[PET-MAD-S 1.6 (machine-learned potential)] Rh6Al2B (Fm-3m, cubic): Hill shear modulus = 99.15 GPa, modulus of elasticity (Hill average) = 259.9 GPa, C11 = 335.9 GPa, C12 = 175.3 GPa, C44 = 114.2 GPa, Poisson's ratio (Voigt–Reuss–Hill average) = 0.311
[SevenNet-l3i5 (machine-learned potential)] LaAuZn2Ga (I-4m2, tetragonal): Hill shear modulus = 18.11 GPa, modulus of elasticity (Hill average) = 50.53 GPa, C11 = 102.4 GPa, C12 = 58.63 GPa, C13 = 74.63 GPa, C33 = 103.9 GPa